Computed values

La2NiCdO6 (R-3) / r2SCAN / V/N 12.7 Å³/atom
CoAu3 (Pm-3m) / EAM (force field) (remark: not the ground state) / V/N 15.5 Å³/atom